Task: estimate the PBE+D3(BJ) result for CsCuF2 in R-3m.
Answer: electron effective mass 0.58 m_e